DFT results

hexagonal La₂O₃, clean (0001) surface, ordered monolayer of the sulfonic acid C6H6O3S (R-SO3H → RSO3* + H*, R = phenyl, H* on a surface anion), 3.74 × 10¹⁴ molecules/cm², 2 per cell by rev-vdW-DF2 (remark: includes a rearrangement of the surface) -> ⟨N_bonds⟩ (molecule–surface) 4 per molecule, average adsorbate–substrate bond length d(O–La) 2.84 Å
clean iridium (111) surface, ordered monolayer of the thiol C6HF5S (R-SH → RS* + ½ H2, R = pentafluorophenyl), 3.93 × 10¹⁴ molecules/cm², 2 per cell by rev-vdW-DF2 -> ⟨N_bonds⟩ (molecule–surface) 3 per molecule, average adsorbate–substrate bond length d(S–Ir) 2.51 Å
Si(111) with every atop Si site capped by one H atom, ordered monolayer of the alkene C9H10 (Si-H* + R-CH=CH2 → Si-CH2CH2R*, R = benzyl), 5.21 × 10¹⁴ molecules/cm², 2 per cell by rev-vdW-DF2 -> ⟨N_bonds⟩ (molecule–surface) 1 per molecule, average adsorbate–substrate bond length d(C–Si) 1.92 Å
bare GaN(101̄0) surface, ordered monolayer of the carboxylic acid C3H6O2 (R-COOH → RCOO* + H*, R = ethyl, H* on a surface anion), 2.43 × 10¹⁴ molecules/cm², 2 per cell by rev-vdW-DF2 -> ⟨N_bonds⟩ (molecule–surface) 2 per molecule, average adsorbate–substrate bond length d(O–Ga) 1.99 Å